With DFT-r2SCAN, we obtain for pyrochlore Bi₂Ru₂O₇ a magnetic moment of 0.0 Bohr magnetons per atom. Calculations on Cd2Se3S in P21 (temperature: 300) with Boltzmann equation in r2SCAN+rVV10 yield an average κL at room temperature (BTE, r2SCAN) of 1.64 W/m·K, a lattice thermal conductivity along the least conductive direction at room temperature (BTE, r2SCAN) of 1.59 W/m·K, a κph anisotropy ratio (max/min, 300 K, r2SCAN-BTE) of 1.08, a ⟨Γ/ω⟩ (phonon BTE, r2SCAN, 300 K) of 3.91 % and a coherence fraction κC/(κP + κC) at room temperature from r2SCAN BTE calculations of 12.92 %.